{"formula": "methylated amorphous SiO2 with 2.8 Si-CH3/nm² and 1.4 OH/nm² (model of SiOCH)", "case": "reaction O-H* + Cu(dmap)2 → O-Cu(dmap)* + Hdmap (Cu(dmap)2 = bis(1-dimethylamino-2-propoxo)copper), at a gas pressure of 10 Pa, in a 1.45 nm² simulation cell", "xc": "transition-state theory on rev-vdW-DF2//r2SCAN+rVV10", "remark": "this method missed its lab check on sticking probabilities; one patch of a glass that a learned potential made; the slab may have a lower form", "log10 of the net turnover frequency in s⁻¹ at 150 °C, neglecting competing reactions": 3.7, "log10 of the net turnover frequency in s⁻¹ at 250 °C, neglecting competing reactions": 3.7, "log10 of the net turnover frequency in s⁻¹ at 350 °C, neglecting competing reactions": 3.2, "log10 of the net turnover frequency in s⁻¹ at 450 °C, neglecting competing reactions": 2.5}
{"formula": "bare TiN(100)", "case": "MoO2Cl2 adsorbed on a full inhibitor layer of 1,3-diisopropylimidazol-2-ylidene (bound by IiPr → C9H15N2* + ½ H2; 1.7 per nm²), less one molecule per cell,, 1.78 nm² cell, gas at 10 Pa", "xc": "transition-state theory on r2SCAN+rVV10", "remark": "not checked against measurements; its electronic state is in doubt; with estimated vibrations", "base-10 logarithm of the equilibrium fractional coverage of the intact adsorbate at 400 °C, without reactions": 0.0}
{"formula": "amorphous HfO2 with 6.7 OH/nm²", "case": "dimethylbis(methylcyclopentadienyl)hafnium adsorbed on a full inhibitor layer of acetylacetone (enol) (bound by Hacac + OH* → C5H7O2* + H2O; 3.3 per nm²), simulation cell cross-section 1.19 nm²", "xc": "transition-state theory on HSE06-D3(BJ)//r2SCAN+rVV10", "remark": "not checked against measurements; one patch of a glass that a learned potential made; with estimated vibrations", "Arrhenius activation energy for molecular desorption (250 °C) [eV]": 0.66, "log10 of the molecular desorption rate constant in s⁻¹ at 150 °C": 10.4, "log10 of the molecular desorption rate constant in s⁻¹ at 250 °C": 12.0, "log10 of the molecular desorption rate constant in s⁻¹ at 350 °C": 13.0}
{"formula": "bare W(110)", "case": "reaction [C6H5N]H* + Hf(OiPr)4 → [C6H5N]Hf(OiPr)3* + iPrOH (Hf(OiPr)4 = tetraisopropoxohafnium) at a full inhibitor layer of aniline (bound by aniline → C6H6N* + ½ H2; 2.7 per nm²), 1.48 nm² cell", "xc": "optB88-vdW//r2SCAN+rVV10", "remark": "not checked against measurements; an unconfirmed saddle", "ETS relative to the separated reactants [eV]": -0.53, "activation energy from the adsorbed state [eV]": 1.09}
{"formula": "bare Cu(100)", "case": "MoCl5 adsorbed on a full inhibitor layer of butanethiol (bound by BuSH → C4H9S* + ½ H2; 5.9 per nm²), 1.01 nm² cell, gas at 10 Pa", "xc": "transition-state theory on rev-vdW-DF2//r2SCAN+rVV10", "remark": "not checked against measurements; each molecule is taken to wait as the bound ion; the adsorbed precursor is ionized, so this holds only at about one per cell; with estimated vibrations", "base-10 logarithm of the equilibrium fractional coverage of the intact adsorbate at 400 °C, without reactions": -5.4}
{"formula": "clean ruthenium (10-10) surface", "case": "reaction [C6H5N]H* + Hf(NMe2)4 → [C6H5N]Hf(NMe2)3* + HNMe2 (Hf(NMe2)4 = tetrakis(dimethylamido)hafnium) at a full inhibitor layer of aniline (bound by aniline → C6H6N* + ½ H2; 3.3 per nm²), simulation cell cross-section 0.92 nm²", "xc": "rev-vdW-DF2//r2SCAN+rVV10", "remark": "not checked against measurements; its electronic state is in doubt; r2SCAN+rVV10's magnetism here may be an artefact", "ETS relative to the separated reactants [eV]": 0.70, "ΔEr for forming the adsorbed products from the non-interacting reactants [eV]": 0.13, "reaction energy including product desorption, relative to the separated reactants [eV]": -0.20}